Calculated properties

HSE06+SOC gives the interface of GaSb with In₀.₆₂₅Al₀.₃₇₅As₀.₈₇₅Sb₀.₁₂₅, coherently strained to (001)-oriented GaSb a conduction band offset (In₀.₆₂₅Al₀.₃₇₅As₀.₈₇₅Sb₀.₁₂₅ relative to GaSb) of -0.472 eV, a valence band offset (GaSb relative to In₀.₆₂₅Al₀.₃₇₅As₀.₈₇₅Sb₀.₁₂₅) of 0.562 eV, a calculated band gap Eg of GaSb of 0.589 eV and a calculated band gap Eg of In₀.₆₂₅Al₀.₃₇₅As₀.₈₇₅Sb₀.₁₂₅ of 0.679 eV.
r2SCAN+rVV10 gives Sb₂S₃(100) deposited on orthorhombic BaTiO₃(010) a work of separation of 0.610 J/m2, a minimum interfacial distance of 2.38 Å and a potential step due to the interface dipole of 0.483 eV.
r2SCAN+rVV10 gives SrO-terminated SrTiO₃(001) with a Mo(110) overlayer an equilibrium interface separation deq of 2.39 Å.
r2SCAN+rVV10 gives CrB₄(101) deposited on MnAl(001) a work of separation of 3.86 J/m2, a minimum interfacial distance of 2.12 Å and a Φ(CrB₄) − Φ(MnAl) of 1.48 eV.
r2SCAN+rVV10 with HSE06 band edges gives I4/mmm OsAl2(001) on R-3c Al2O3(01-12) a valence band offset (OsAl₂ relative to Al₂O₃) of 4.43 eV and a conduction band offset (OsAl₂ relative to Al₂O₃) of -2.73 eV.
r2SCAN+rVV10 with HSE06 band edges gives I4/mmm Ca4Bi2O(001) on Pnma Ca2Ge(100) a valence band offset (Ca₄Bi₂O relative to Ca₂Ge) of 0.532 eV and a conduction band offset (Ca₄Bi₂O relative to Ca₂Ge) of 0.760 eV.
r2SCAN+rVV10 with HSE06 band edges predicts that P-3m1 SrMg2As2(0001) on F-43m AlSb(111)B has a valence band offset (SrMg₂As₂ relative to AlSb) of 0.473 eV and a conduction band offset (SrMg₂As₂ relative to AlSb) of 0.777 eV.
r2SCAN+rVV10 predicts that Cmcm La3TaO7(110) on F-43m BeTe(111)A, fit 3 has a work of separation of 1.73 J/m2, a minimum interfacial distance of 1.52 Å and a potential step due to the interface dipole of -2.83 eV.
r2SCAN+rVV10 predicts that magnesium sulphide (space group F-43m, no. 216) has a magnetic moment per atom of 0.00 Bohr magnetons per atom.
r2SCAN meta-GGA predicts that La₂Ga₆Al (space group Amm2, no. 38) (remark: the crystal is unstable) has a −ΔE for reaction with Mg(s) of 5.05 eV per Mg atom.
r2SCAN+rVV10 gives BaO₂(001) deposited on ZnAl₂O₄(100) a minimum interfacial distance of 1.82 Å.
r2SCAN+rVV10 predicts that AuSn₄(010) deposited on Pt₂Ge(10-11), fit 2 has a work of separation of 2.21 J/m2, a minimum interfacial distance of 2.62 Å and a Φ(AuSn₄) − Φ(Pt₂Ge) of -0.670 eV.